Crystal & Symmetry & Theory & Result \\
\hline
Ni$_{2}$CuAl & #225 & DFT-r2SCAN & plasma frequency ω$_{p}$ 6.38 eV; root mean square (RMS) electron velocity on the Fermi surface 5.68 ×10⁵ m/s; product of resistivity and mean free path 8.01 ×10⁻¹⁶ Ω m²; spin polarization of the current 32 % \\
InSn$_{4}$ & #71 & DFT-r2SCAN & plasma frequency ω$_{p}$ 9.42 eV; root mean square (RMS) electron velocity on the Fermi surface 13.9 ×10⁵ m/s; product of resistivity and mean free path 8.02 ×10⁻¹⁶ Ω m²; lowest plasma frequency ω$_{p}$ 8.55 eV; maximum Drude plasma frequency 10.10 eV; product of bulk resistivity and mean free path (ρ$_{0λ}$) along the optimal axis 7.15 ×10⁻¹⁶ Ω m² \\
Pd$_{2}$Pt$_{5}$B$_{2}$ & #2 & DFT-r2SCAN & plasma frequency ω$_{p}$ 5.34 eV; root mean square (RMS) electron velocity on the Fermi surface 5.31 ×10⁵ m/s; product of resistivity and mean free path 10.2 ×10⁻¹⁶ Ω m²; lowest plasma frequency ω$_{p}$ 4.92 eV; maximum Drude plasma frequency 5.80 eV; product of bulk resistivity and mean free path (ρ$_{0λ}$) along the optimal axis 9.15 ×10⁻¹⁶ Ω m² \\
HfTi3Sb2 & I4mm & DFT-r2SCAN & plasma frequency ω$_{p}$ 3.27 eV; root mean square (RMS) electron velocity on the Fermi surface 3.49 ×10⁵ m/s; product of resistivity and mean free path 16.9 ×10⁻¹⁶ Ω m²; lowest plasma frequency ω$_{p}$ 2.30 eV; maximum Drude plasma frequency 3.66 eV; product of bulk resistivity and mean free path (ρ$_{0λ}$) along the optimal axis 13.7 ×10⁻¹⁶ Ω m² \\
Zr$_{4}$InGeN$_{2}$ & #187 & DFT-r2SCAN & plasma frequency ω$_{p}$ 4.20 eV; root mean square (RMS) electron velocity on the Fermi surface 5.17 ×10⁵ m/s; product of resistivity and mean free path 16.0 ×10⁻¹⁶ Ω m²; lowest plasma frequency ω$_{p}$ 2.73 eV; maximum Drude plasma frequency 4.77 eV; product of bulk resistivity and mean free path (ρ$_{0λ}$) along the optimal axis 12.9 ×10⁻¹⁶ Ω m² \\
ScMn$_{2}$Si$_{2}$ & #139 & DFT-r2SCAN & plasma frequency ω$_{p}$ 3.50 eV; root mean square (RMS) electron velocity on the Fermi surface 4.22 ×10⁵ m/s; product of resistivity and mean free path 17.3 ×10⁻¹⁶ Ω m²; lowest plasma frequency ω$_{p}$ 3.34 eV; maximum Drude plasma frequency 3.80 eV; product of bulk resistivity and mean free path (ρ$_{0λ}$) along the optimal axis 15.4 ×10⁻¹⁶ Ω m² \\
ordered Ba$_{0.25}$Sr$_{0.25}$Ca$_{0.5}$In & #166 & DFT-r2SCAN & plasma frequency ω$_{p}$ 4.28 eV; root mean square (RMS) electron velocity on the Fermi surface 6.81 ×10⁵ m/s; product of resistivity and mean free path 19.9 ×10⁻¹⁶ Ω m²; lowest plasma frequency ω$_{p}$ 4.26 eV; maximum Drude plasma frequency 4.33 eV; product of bulk resistivity and mean free path (ρ$_{0λ}$) along the optimal axis 19.4 ×10⁻¹⁶ Ω m² \\
YTi6Ge4 & R-3m & DFT-r2SCAN & plasma frequency ω$_{p}$ 2.79 eV; root mean square (RMS) electron velocity on the Fermi surface 2.81 ×10⁵ m/s; product of resistivity and mean free path 19.1 ×10⁻¹⁶ Ω m²; lowest plasma frequency ω$_{p}$ 1.88 eV; maximum Drude plasma frequency 3.15 eV; product of bulk resistivity and mean free path (ρ$_{0λ}$) along the optimal axis 15.3 ×10⁻¹⁶ Ω m² \\
CaPt$_{4}$Bi & #216 & DFT-r2SCAN & plasma frequency ω$_{p}$ 3.10 eV; root mean square (RMS) electron velocity on the Fermi surface 2.80 ×10⁵ m/s; product of resistivity and mean free path 16.9 ×10⁻¹⁶ Ω m² \\
ordered Mg$_{1.5}$Zn$_{0.5}$Pd & #123 & DFT-r2SCAN & plasma frequency ω$_{p}$ 6.92 eV; root mean square (RMS) electron velocity on the Fermi surface 9.48 ×10⁵ m/s; product of resistivity and mean free path 10.4 ×10⁻¹⁶ Ω m²; lowest plasma frequency ω$_{p}$ 6.71 eV; maximum Drude plasma frequency 7.02 eV; product of bulk resistivity and mean free path (ρ$_{0λ}$) along the optimal axis 9.68 ×10⁻¹⁶ Ω m² \\
BaAg$_{2}$Ga & #166 & DFT-r2SCAN & plasma frequency ω$_{p}$ 5.02 eV; root mean square (RMS) electron velocity on the Fermi surface 7.21 ×10⁵ m/s; product of resistivity and mean free path 16.1 ×10⁻¹⁶ Ω m²; lowest plasma frequency ω$_{p}$ 1.80 eV; maximum Drude plasma frequency 6.02 eV; product of bulk resistivity and mean free path (ρ$_{0λ}$) along the optimal axis 11.5 ×10⁻¹⁶ Ω m² \\
Sr$_{2}$MgAu$_{3}$In$_{4}$ & #115 & DFT-r2SCAN & plasma frequency ω$_{p}$ 5.47 eV; root mean square (RMS) electron velocity on the Fermi surface 7.71 ×10⁵ m/s; product of resistivity and mean free path 13.1 ×10⁻¹⁶ Ω m²; lowest plasma frequency ω$_{p}$ 4.85 eV; maximum Drude plasma frequency 5.75 eV; product of bulk resistivity and mean free path (ρ$_{0λ}$) along the optimal axis 11.5 ×10⁻¹⁶ Ω m² \\
La3InSn3 & C2/m & DFT-r2SCAN & plasma frequency ω$_{p}$ 1.83 eV; root mean square (RMS) electron velocity on the Fermi surface 2.33 ×10⁵ m/s; product of resistivity and mean free path 37.3 ×10⁻¹⁶ Ω m²; lowest plasma frequency ω$_{p}$ 1.57 eV; maximum Drude plasma frequency 2.17 eV; product of bulk resistivity and mean free path (ρ$_{0λ}$) along the optimal axis 26.6 ×10⁻¹⁶ Ω m² \\
SrCaPdCu & Amm2 & DFT-r2SCAN & plasma frequency ω$_{p}$ 4.02 eV; root mean square (RMS) electron velocity on the Fermi surface 6.05 ×10⁵ m/s; product of resistivity and mean free path 20.1 ×10⁻¹⁶ Ω m²; lowest plasma frequency ω$_{p}$ 3.28 eV; maximum Drude plasma frequency 4.78 eV; product of bulk resistivity and mean free path (ρ$_{0λ}$) along the optimal axis 15.4 ×10⁻¹⁶ Ω m² \\
La$_{2}$PdSi$_{3}$ & #44 & DFT-r2SCAN & plasma frequency ω$_{p}$ 3.03 eV; root mean square (RMS) electron velocity on the Fermi surface 4.46 ×10⁵ m/s; product of resistivity and mean free path 26.3 ×10⁻¹⁶ Ω m²; lowest plasma frequency ω$_{p}$ 2.83 eV; maximum Drude plasma frequency 3.19 eV; product of bulk resistivity and mean free path (ρ$_{0λ}$) along the optimal axis 24.4 ×10⁻¹⁶ Ω m² \\
Zr$_{2}$AuGa$_{3}$ & #69 & DFT-r2SCAN & plasma frequency ω$_{p}$ 2.81 eV; root mean square (RMS) electron velocity on the Fermi surface 4.01 ×10⁵ m/s; product of resistivity and mean free path 27.5 ×10⁻¹⁶ Ω m²; lowest plasma frequency ω$_{p}$ 2.01 eV; maximum Drude plasma frequency 3.72 eV; product of bulk resistivity and mean free path (ρ$_{0λ}$) along the optimal axis 17.4 ×10⁻¹⁶ Ω m² \\